Calculated properties

compound	symmetry	method	E_f [eV per atom]	experimental value
ZrY3	Pm-3m, cubic	MACE-MPA-0 (machine-learned potential)	0.1	-
Rh2MgSrGe2	P-3m1, trigonal	PET-OMat-S (machine-learned potential)	-0.7	-
ZnRbP	P4/nmm, tetragonal	DFT-PBEsol	-0.4	-
CsRbInBr5	Pmmm	hybrid DFT (HSE06)	-1.5	-
Cs2ZnGeTe4	I-42m	hybrid DFT (HSE06)	-0.7	-
PbLaNaSeTe2	Cmcm	DFT (LDA)	-0.9	-
GaCuNiRh	F-43m, cubic	hybrid DFT (HSE06)	-0.4	-
HgPb3STe3	Pm, monoclinic	rSCAN	-0.4	-
HfZrInAl	P4mm	hybrid DFT (HSE06)	-0.4	-
AlCu3	I4/mmm, tetragonal	MACE-MPA-0 (machine-learned potential)	-0.2	AlCu3 (phase not stated): formation enthalpy = -16.8 kcal/mol (298 K)
Y4N2O3	C2/m, monoclinic	MACE-MPA-0 (machine-learned potential)	-2.6	-
Ga2In3Sb3Te3	Pmm2, orthorhombic	PET-OMat-S (machine-learned potential)	-0.2	-